First-principles data

Calculations on AsNbP3Ta3 (#8) with SOGGA yield a formation energy referenced to the Cm phases of Nb4AsP3 and Ta4AsP3 of 0.362 meV/atom.
With HSE03, we obtain for AsNb2P3Ta2 (#8) a formation energy referenced to the Cm phases of Nb4AsP3 and Ta4AsP3 of -1.242 meV/atom.